DFT results

| compound | symmetry | case | theory | remark | result |
|---|---|---|---|---|---|
| H at the Σ13 (510)[001] symmetric tilt grain boundary in bcc Mo | - | interstitial, 3.95 solute atoms per nm² | PBEsol + Landauer transport | the same calculation in r2SCAN missed its lab check on pure metals' clean boundaries; may not be converged | solute-induced increase in specific grain boundary resistance -0.057 fΩ m²; specific resistance 0.503 fΩ m²; electron reflection coefficient R (mean) 39.0 %; area-normalized Landauer conductance 0.7756 ×10¹⁵ S/m² |
| InGaZnO$_4$ (amorphous, low density, 5.53 g/cm³) | - | O atom (bonded to 2 In and 1 Ga at 1.83 to 2.15 Å), defect-free, quenched sample 8 | HSE06 on r2SCAN geometries | such values missed their lab check; a learned potential made the glass | C_Q(¹⁷O) 4.66 MHz |
| SiO2 on Si(111) | - | Si atom (bonded to 4 Si at 2.36 to 2.43 Å; 2.6 Å from the defect's centre; 1.5 Å into the Si from the interface) at interstitial H (charge -1; 0.5 Å into the amorphous SiO2 from the interface) in a stack | PBEsol ΔSCF on HSE06 geometries | atoms' shifts narrowly missed their lab check; one small model of the interface; the frozen core made Si's shifts 12% too large in test molecules | Si 2p core-level shift relative to the same atom in the defect-free structure -0.81 eV; Si 2p initial-state shift referenced to the same atom without the defect -0.76 eV; final-state component of the Si 2p CLS vs. the same atom in the defect-free cell -0.05 eV |
| gaseous AlMe2(CH2SiMe3) | - | name: dimethyl(trimethylsilylmethyl)aluminium | ωB97M-V without VV10//ωB97X-D3(BJ) | - | μ$_{tot}$ 0.43 D |
| fluorine at the coincidence-lattice interface of copper (111) with the tantalum-terminated (0001) face of WC-type TaN | - | one solute atom per 0.66 nm², matched at 4:3 surface cells, rotated by 30°, TaN strained by -0.6% and -0.6% | r²SCAN | not checked against measurements; an idealized interface, with no sites tried inside the TaN; the two sides sheared, so it depends on the coverage | solute segregation energy to the lowest-energy site from a substitutional site in bulk Cu (negative if bound) -0.78 eV |
| t-phase Hf$_{0.5}$Zr$_{0.5}$O$_2$ (space group P42/nmc) with 3.12 cation% La and 3.12 cation% Ta | - | stress-free, one quasi-random Hf15Zr15LaTaO64 cell | r2SCAN+rVV10 | - | ECN(Ta) 4.8; average first-shell bond length of Ta 1.954 Å; ECN(O) 3.2; average first-shell bond length of O 2.142 Å |
| V_Si on Si-terminated B20-RhSi(110) | - | ideal cut, lowest-energy termination | r²SCAN | this method missed its lab check on pure metals' adatoms | hopping barrier along [001] 1.76 eV; total activation energy of diffusion (E$_{form}$ + E$_{mig}$) in the [001] direction, stoichiometric crystal at 300 °C 2.41 eV |
| β-phase Si$_3$N$_4$(0001) with mixed surface termination, 6.0 NH$_2$ plus 6.0 NH per nm² | - | etch step (*N)2(*NH)Si(NH2) + HF(g) + NH3(g) → (*N)(*NH)SiF(NH2) + *NH + NH3(g) (HF breaking the Si-N back bond (to *N), with NH3 as the proton's relay), 1.50 nm² cell | r2SCAN+rVV10 | this method missed its lab check on barriers | E(TS) − E(adsorbed state) 1.69 eV; transition-state energy relative to the separated reactants 0.46 eV |
| amorphous InGaZnO_x (In/Ga/Zn molar ratio 1/4/1) | - | Ga atom (neighbours O at 1.88, 1.89 and 1.93 Å; nearest metal Zn at 2.98 Å; 1.85 Å from the defect) with the most spin in its sphere at an O vacancy (charge +1; the missing O was bonded to 1 In and 3 Ga; nearest metals Ga at 1.8 Å, Ga at 2.1 Å, Ga at 2.5 Å, In at 2.5 Å and Ga at 3.2 Å) | HSE06 on r2SCAN geometries | not checked against measurements; a learned potential made the glass; this method's Ga and In couplings were 30 to 70% too small in two measured radicals; the isotropic part lacks core polarization; this form is never the stable one in HSE06 | isotropic ⁶⁹Ga hyperfine interaction A$_{iso}$ 3447 MHz; principal ⁶⁹Ga hyperfine coupling constant of smallest magnitude 3365 MHz; intermediate-magnitude principal value of the ⁶⁹Ga hyperfine tensor 3367 MHz; ⁶⁹Ga hyperfine tensor eigenvalue of greatest magnitude 3609 MHz |
| Ru(0001) (clean surface) | - | reaction CoCp2 → Co(C5H5)* + C5H5* (CoCp2 = bis(cyclopentadienyl)cobalt), 1.01 nm² cell | r2SCAN+rVV10 | an unconfirmed saddle | QTAIM charge of the reacting Co atom at the transition state 0.78 e |
| vacancy of Pb paired with a vacancy of O at the 180° domain wall on (100) in tetragonal PbTiO3 | - | with a and b clamped to SrTiO3, charge 0, defect at (0, 0, 0) and (-0.5, 0, -0.5) of the non-polar parent's cell, one defect per 65 Å² of wall, wall moving held flat | r2SCAN+rVV10 | not checked against measurements | migration barrier for the domain-wall step through the defect, easier direction 0.265 eV; E$_a$ for the wall step through the defect, harder direction 0.613 eV; highest overall energy barrier for domain-wall motion past the defect in the easier direction 0.582 eV; overall DW propagation barrier across the defect site (harder direction) 1.008 eV; barrier to domain-wall motion in the defect-free reference, same wall area 0.317 eV |
| clean amorphous HfO$_2$ with adsorbed NH$_3$ | - | coverage 0.84 per nm², intact | r2SCAN+rVV10 | not checked against measurements; one small patch, and a learned potential made the glass | ΔE$_{ads}$ (negative means binding) -1.87 eV |
| layered hexagonal (held flat) AlN with Mg on 16.7% of the cation sites and Si on 16.7% of the cation sites | - | stress-free, one quasi-random Al32Mg8Si8N48 cell | r2SCAN+rVV10 | - | V per cation 19.56 Å^3; c-to-a ratio 1.255 |
| aqueous [VF6]³⁻ | - | octahedral, triplet | ωB97M-V/SMD//B3LYP-D4 with no outer waters | - | HOMO energy -7.703 eV; LUMO energy (may be a diffuse state) 1.187 eV; implicit solvation energy -1907.1 kJ mol⁻¹; dipole moment (origin at the center of mass) 0.01 D |
| a Ge dangling bond (backed by two O and one Ge) near the interface of GeO2 on Ge(001) (model 2) | - | 1.1 Å into the amorphous GeO2 from interface 1, total charge 0, reaction: Ge• + HF → Ge-F + H | LC-ωPBE | one path at one site in one model; an end point may not be fully relaxed; the path dips below its start; not checked against measurements | energy of reaction (final minus initial state) 0.84 eV |
| freestanding (100)-oriented cubic fluorite CeO$_2$ (Fm-3m) film 6 cation layers thick | - | with 2 H2O taken up on each face per 29 Å² cell | LDA on r2SCAN+rVV10 geometries | not checked against measurements; sensitive to the arrangement of H | abs(E$_{vac}$(top face) − E$_{vac}$(bottom face)) 0.00 eV |
| bare W(110) slab | - | B atom (bonded to 4 H and B) of intact adsorbed B2H6, coverage 0.88 per nm² | RPBE ΔSCF on r2SCAN+rVV10 geometries | not checked against measurements; partly dissociated, with a bond stretched by over 18%; at best metastable, as a reacted form is lower | B 1s core-level shift (CLS) referenced to B with 4 H and one B as neighbors in the free B$_2$H$_6$ molecule, with the surface's pre-adsorption work function added -3.33 eV |
| interstitial H in amorphous In-Ga-Zn oxide (In:Ga:Zn = 1:3:2) | - | 168-atom sample no. 1, Fermi level at the conduction band minimum, against ½H2 | HSE06 (relaxed in HSE06) | a learned potential made the glass; not checked against measurements; includes a lasting rearrangement of the glass | defect formation energy at the lowest-energy site (q = -1, OH beside two trapped electrons) -0.07 eV |
| an N dangling bond (backed by two Ga and one Al) near the interface of SiO2 on the polar faces of Al0.25Ga0.75N | - | 0.8 Å into the Al0.25Ga0.75N from interface 2, the N face, (000-1), of Al0.25Ga0.75N against SiO2, total charge 0, reaction: N• + H2 → N-H + H | LC-ωPBE + transition-state theory with a kT/h prefactor | one path at one site in one model; not checked against measurements | log10(k$_{reverse}$ [s⁻¹]) at 125 °C, incl. ZPE 2.0; log10(k$_{reverse}$ [s⁻¹]) at 400 °C, incl. ZPE 6.7 |
| amorphous Ga-Zn oxide (Ga:Zn = 1:1) | - | O atom (bonded to 2 Ga and 1 Zn at 1.84 to 1.95 Å) (the lower in coupling of 2 such), defect-free, quenched sample 2 | HSE06 on r2SCAN geometries | such values missed their lab check; a learned potential made the glass | C_Q(¹⁷O) 4.98 MHz |
| dissociative ionization of gaseous Co(CO)$_2$ by electron impact to give Co(CO) + CO⁺ + 2 e⁻ | - | - | r2SCAN-D4//ωB97X-D3(BJ) | not checked against measurements; the double hybrid and the other functionals disagree | 0 K thermochemical limit for the reaction 15.88 eV |
| zinc-blende GaAs | F-43m | Si on Ga's site next to a vacancy of As, charge 0, atom: Si with 3 As at 2.45 to 2.46 Å, part of the defect | HSE06 ΔSCF on r2SCAN geometries | such values missed their lab check; one k-point can split like atoms by about 0.3 eV; the frozen core may make Si's shifts 10 to 20% too large | Si 2p binding energy minus that of silicon substituting for gallium in charge state +1 -1.45 eV |
| amorphous SiO2 with 4.1 OH per nm² | - | C atom (in C4H10AlO; bonded to 3 H and Al) of reacted AlMe2(OiPr) (split into C4H10AlO (on O) and CH3 (on Si)), coverage 0.69 per nm² | r2SCAN+rVV10 | one small patch, and a learned potential made the glass; the surface is metastable, as it has a lower form; other products may be lower | C-H bond distance 1.09 Å; C-Al bond distance 1.93 Å; height above the topmost non-hydrogen atom of the adsorbate-free surface 1.4 Å |
| dissociative ionization of gaseous SiF$_2$(NH$_3$) by electron impact to give SiF$_2$ + NH$_3$⁺ + 2 e⁻ | - | - | ωB97M-V//ωB97X-D3(BJ) | not checked against measurements | 0 K thermochemical limit for the reaction 10.74 eV |